First-principles data

1. Ti2Ir (I4/mmm): GGA-PBEsol bulk modulus 197 GPa
2. Ca3RhGa3Ge2 (P-62m): GGA-PBEsol bulk modulus 71 GPa
3. CsCdAs (P4/nmm): GGA-PBEsol bulk modulus 21 GPa
4. SbP3 (R3): GGA-PBEsol bulk modulus 39 GPa
5. Na2LiRhH6 (Fm-3m): MACE-MPA-0 (machine-learned potential) bulk modulus 44 GPa
6. A15 W3Si: GGA-PBEsol bulk modulus 297 GPa
7. La2PoTe (P4/mmm): HSEsol bulk modulus 61 GPa
8. In12SeS3 (R-3m): GGA-PBEsol bulk modulus 40 GPa